Calculated properties

[DD-r2SCANH] LuGeNO2 [No. 74]: computed minimum direct band gap = 3.475 eV